First-principles data

compound & space group & theory & formation energy from the elements [eV per atom] \\
\hline
FN$_5$Y$_6$ & C2/m & r2SCAN+SOC & -2.13 \\